| formula | space group | case | functional | remark | result |
|---|---|---|---|---|---|
| C6H6* → cyclo[CCHCHCHCHCH]* + H* on the Mo(111) surface | - | - | RPBE//rev-vdW-DF2 | not checked against measurements | reaction energy with each species adsorbed separately 0.18 eV |
| electron-impact fragmentation of HfCl3I gas into the cation HfCl3⁺ and the atomic anion I⁻ | - | - | CCSD(T)//ωB97X-D3(BJ) | not checked against measurements | thermodynamic threshold energy at 0 K 8.51 eV |
| CH3C(C)CH3 adsorbed on an aluminum-terminated γ-TiAl(110) slab | - | - | optB88-vdW//rev-vdW-DF2 | the same calculation in rev-vdW-DF2 missed its lab check | E_f (vs. CH4(g), H2(g)) 3.06 eV |
| an N vacancy near the interface of Si2N2O on Si(001) | - | 0.4 Å into the Si from interface 2, at a site bonded to 3 Si | r²SCAN | one site in one model; one charge is only metastable; the carrier is trapped on other atoms nearby; the same calculation in HSE06 missed its lab check | energy of the +2/+1 charge transition level above the valence-band maximum of silicon -0.54 eV |
| rutile TiO2 | P42/mnm | Li_i, with the pure elements as reservoirs | HSE06 | a lower state may be missing; not checked against measurements | defect formation energy with EF halfway between the VBM and CBM -2.71 eV; most stable charge state with the Fermi level at midgap 1 e; charge-state +1 formation energy (EF at the VB maximum) -4.42 eV; charge-state 0 formation energy (EF at the VB maximum) -1.20 eV |
| otherwise H-covered Si(001)-2×1 | - | band of the antisymmetric B-Cl stretch of Cl bonded to B (one mode per cell) at the reacting site after the step BCl3(g) → BCl2* + Cl* (at the two atoms of one dimer (bare Si and bare Si)), 2.4 nm² cell | r²SCAN+rVV10 | the product may have lower forms | d_avg of the bonds involved in the stretching mode 1.747 Å; Cartesian interatomic force constant along the bond 17.4 eV/Å² |
| gaseous Rh(NH2) | - | name: amidorhodium | ωB97M-V without VV10//ωB97X-D3(BJ) | not checked against measurements | mean static electronic polarizability ⟨α⟩ 6.98 Å3 |
| gas-phase dissociative ionization e⁻ + WO2(OMe) → WO2 + OCH3⁺ (rearranged) + 2 e⁻ | - | - | r²SCAN-D4//ωB97X-D3(BJ) | not checked against measurements | thermodynamic threshold energy at 0 K 12.27 eV |
| pristine Ru(0001) | - | (1-ethyl-1,4-cyclohexadiene)(ethylbenzene)ruthenium adsorbed on a full inhibitor layer of butylphosphonic acid (bound by BuPO3H2 → PC4H10O3* + ½ H2; 5.7 per nm²), less one molecule per cell,, 1.57 nm² cell | optB88-vdW//r²SCAN+rVV10 | not checked against measurements; the reference layer relaxed to a lower form | molecular adsorption energy, E(surface + molecule) − E(surface) − E(molecule) -1.01 eV |
| O2* on Co/Si-terminated CoSi2(110) | - | - | rev-vdW-DF2 | this method missed its lab check | Ead (negative = bound) -3.07 eV; E_f (vs. H2O(g), H2(g)) 1.78 eV |
| HF attack on SiH2(NH2)–NHSiH3 (molecular model of hydrogen-rich SiN_x or polysilazane) in water with cleavage of the Si–N bond | - | 3 further explicit waters, etchant at 1 mol/L, associative path | ωB97M-V/C-PCM//B3LYP-D4 | this method missed its lab check; the change with temperature is unreliable; probably overstates the barrier, as another protonated group would leave first; ωB97M-V's Si-N barriers are far below those from measured etch rates | base-10 logarithm of the per-bond Eyring rate in s⁻¹ at 80 °C and an etchant concentration of 1 mol L⁻¹ 3.3 |
| C-type Dy2O3 | - | P_Dy, on the 8a site with 6 O neighbours at a mean 2.28 Å | r²SCAN with HSE06 band edges | a further charge may be stable | maximum stable charge state, q_max 2 e; minimum stable charge q_min 0.00 e |